compound  space group  system  method  remark  result  measured
ScZr2In3  Cmmm  substitutional Lu on the Sc site (Lu_Sc), 1 in every 6 substituted  HSE06  -  electronic DOS in a window of about ±0.4 eV centered on the Fermi energy 0.609 states/eV per atom  -
Cs3YF6  P-1  substitutional Se on the F site (Se_F) (site 1 of 3), 1 in every 18 substituted  r2SCAN  -  total spin moment per cell 0.999 μB; maximum atom-resolved spin moment 0.524 μB  -
Ca2Au2Zn(100) surface  P4/mbm  7.3 Å thin film  r2SCAN  doubtful  electronic DOS in a window of about ±0.2 eV centered on the Fermi energy 0.619 states/eV per atom  -
In4NAs3  Amm2  P substituting for As (site 1 of 2), 1 in 12  WC  doubtful: it includes the strain energy of another functional's geometry  substitution energy E_sub -0.02 eV  -
CdZn5O6  Cm  neutral O vacancy (site 6 of 6), 24-atom cell, from the pure elements  r2SCAN  -  defect formation energy 4.35 eV  -
Tl4CdHgSi2Te8  P-42m  -  PET-OMat-S (machine-learned potential)  -  max. Γ phonon freq. (computed cell) 333.7 1/cm; alloy formation enthalpy from the I-42m parent compounds Tl2HgSiTe4 and Tl2CdSiTe4 -0.046 meV atom⁻¹  -
Ti6Ru5Ir  Immm  -  r2SCAN+SOC  -  calculated Eg 0.00 eV  -
MgBe2S3(010) surface  Cc  5.5 Å thin film  r2SCAN  -  calculated Eg 3.40 eV  -
In6Al2As7Sb  P3m1  substitutional Ge on the As site (Ge_As) (site 4 of 7), with 14.3% germanium  r2SCAN  doubtful  total spin moment per cell 0.136 μB; maximum atom-resolved spin moment 0.052 μB  -
Ti5Te4  I4/m  substitutional Co on the Ti site (Co_Ti) (12-fold site), with 20% cobalt  rMS-RPBEl  -  electronic DOS in a window of about ±0.4 eV centered on the Fermi energy 0.616 states/eV per atom; degree of spin polarisation around EF -8.54 %; total spin moment per cell 1.612 μB; maximum atom-resolved spin moment 1.611 μB  -
hexagonal WSi2  P6222  -  r2SCAN50  -  calculated largest energy gap near the Fermi level 2.353 eV; calculated occupied-unoccupied gap 2.353 eV  WSi2 (hexagonal, P6222): band gap 0.4 eV (film, resistivity vs temperature)
PtPdV6Ge4  Pm  -  HISS  -  calculated Eg 0.00 eV  -
MoFeCo3  P1  -  r2SCAN+rVV10  -  electronic DOS in a window of about ±0.4 eV centered on the Fermi energy 0.846 states/eV per atom; degree of spin polarisation around EF -38.67 %; maximum atom-resolved spin moment 2.865 μB  -
Pt4Cu5Ge  P-1  neutral Pt-site vacancy (V_Pt) (next to 7 Cu, 2 Ge and 3 Pt), supercell of 30 atoms  r2SCAN+D3(BJ)  -  electronic DOS in a window of about ±0.4 eV centered on the Fermi energy 0.319 states/eV per atom  -
Sr2RhGa  R3m  Li substituting for Ga, 1 in 7  r2SCAN  -  unit-cell parameter a 4.321 Å; c-axis length 24.49 Å; doped-site bond distance d_avg, averaged over the 3 nearest neighbours 2.619 Å; atomic volume change ΔΩ/Ω0 -0.105 %  -
Sc2MnFeCGe2(010) surface  Cm  7.3 Å thin film  r2SCAN  -  net magnetization 0.64 μB/atom  -